{"formula": "SiHI2 adsorbed on I-precovered (6.5 nm⁻²) Si-terminated TaSi2(10-12)", "case": "cell cross-section 1.53 nm^2", "xc": "r2SCAN+rVV10//rev-vdW-DF2", "remark": "the same calculation in rev-vdW-DF2 missed its lab check on clean surfaces; the surface itself rearranges; the layer rearranges into a higher form than its reference, and a lower one may exist; the search may have missed a lower arrangement of the layer", "ΔEf (vs. HI(g), SiH4(g), H2(g)) [eV]": -1.13}
{"formula": "hydroxylated monoclinic HfO2(-111) surface (2.3 terminal OH/nm², 2.3 bridging OH/nm²)", "case": "C atom (in C5H12CuSi; bonded to H, C, Si and Cu) of the adsorbed product of the step O-H* + Cu(hfac)(vtms) → O-Cu(vtms)* + Hhfac (vtms = vinyltrimethylsilane), θ = 0.76 nm⁻²", "xc": "r2SCAN on r2SCAN+rVV10 geometries", "remark": "the product may have lower forms", "Q_Bader of C (ground state) [e]": -0.74}
{"formula": "RuO2", "sg": "P42/mnm", "case": "P interstitial migration, highest-D direction, (001) in-plane", "xc": "r2SCAN+rVV10 + harmonic transition-state theory on rescaled r2SCAN geometries and vibrations", "remark": "not checked against measurements; run without spin, though r2SCAN would give the crystal moments; one saddle of the network is mostly a move of host atoms, with an assumed prefactor; a lower path may have been missed; most of the impurity would be trapped at vacancies, so a measured diffusivity would be lower", "common logarithm of the diffusion constant in m² s⁻¹ at 100 °C": -30.7, "common logarithm of the diffusion constant in m² s⁻¹ at 400 °C": -20.1, "common logarithm of the diffusion constant in m² s⁻¹ at 800 °C": -15.1, "activation energy for diffusion from the Arrhenius slope at 400 °C [eV]": 1.77, "log₁₀ of the diffusivity prefactor in m²/s at 400 °C": -6.8}
{"formula": "ZrN", "sg": "Fm-3m", "case": "vacancy-assisted Sb migration, on the Zr sublattice, in a pair with one Zr vacancy", "xc": "DFT-r2SCAN", "remark": "not checked against measurements", "solute–vacancy binding energy (positive = attractive) [eV]": 0.31}
{"formula": "T-phase (P42/nmc) Hf0.5Zr0.5O2 (112) film with 8 layers of metal ions and vacuum on both sides", "case": "hkl for a 3.6 × 3.6 × 5.2 Å cell, Hf/Zr planes alternating, 1 × (O → 2 F) per face per 37 Å²", "xc": "r2SCAN+rVV10", "remark": "not checked against measurements; it may have no barrier to the lower form; only metastable", "cation layer 1–2 spacing change vs. bulk (layer 1 on the higher-E_vac side) [%]": -9.9, "cation layer 2–3 spacing change vs. bulk (layer 1 on the higher-E_vac side) [%]": 6.9, "cation layer 3–4 spacing change vs. bulk (layer 1 on the higher-E_vac side) [%]": -1.4, "cation layer 4–5 spacing change vs. bulk (layer 1 on the higher-E_vac side) [%]": 2.1, "cation layer 5–6 spacing change vs. bulk (layer 1 on the higher-E_vac side) [%]": -1.8, "cation layer 6–7 spacing change vs. bulk (layer 1 on the higher-E_vac side) [%]": 5.5}
{"formula": "S diffusion toward the bulk at the tetragonal MoSi2(112) surface with Si termination", "case": "1.2 S atoms/nm², from the lowest-energy site within 2.15 Å below the surface to the lowest-energy site at a depth of 2.15–4.3 Å", "xc": "BEEF-vdW on rescaled rev-vdW-DF2 geometries", "remark": "not checked against measurements; metastable, as a structure with a displaced host atom lies over 1 eV lower; the saddle leads to a state with a displaced host atom; not the effective barrier, as the route passes a lower minimum that would trap the atom", "saddle-point energy relative to the initial site, ZPE not included [eV]": 2.34}
{"formula": "beta-Si3N4", "case": "complex of Si-site B and N-site O, 3-coordinate N site, mean N–Si bond length 1.73 Å, spin-only moments 0 μB (charge 0) and 1 μB (charge -1)", "xc": "DD-r2SCAN", "remark": "one charge is never the lowest (negative U); such values missed their lab check", "reorganization energy in charge state 0, from the optimized geometry of charge state -1 [eV]": 1.63, "HR factor, q = 0, starting at the q = -1 geometry": 20, "ħΩ (charge 0, 0/-1 configuration coordinate) [meV]": 77, "reorganization energy in charge state -1, from the optimized geometry of charge state 0 [eV]": 0.92, "HR factor, q = -1, starting at the q = 0 geometry": 12, "ħΩ (charge -1, 0/-1 configuration coordinate) [meV]": 70}
{"formula": "the aqueous cleavage of the Si-N bond of Si(OH)F2-NHSiH3 (a cluster model of silicon nitride) by HF with HCl", "case": "3 further explicit waters, etchant at 1 mol/L, its parts already together, associative path", "xc": "PBE0-D3(BJ)/SMD//B3LYP-D4", "remark": "this method missed its lab check", "Gibbs free energy of the reactant complex relative to the separated reactants at 25 °C [kJ mol⁻¹]": 16.6, "Gibbs free energy of the first transition state (Si-F bond formation and H transfer) relative to the separated reactants at 25 °C [kJ mol⁻¹]": 47.5, "free energy ΔG of the reaction intermediate referenced to infinitely separated reactants (adduct, 25 °C) [kJ mol⁻¹]": -18.6, "Gibbs energy ΔG of the post-reactive complex relative to the reactants at infinite separation (25 °C) [kJ mol⁻¹]": -44.8}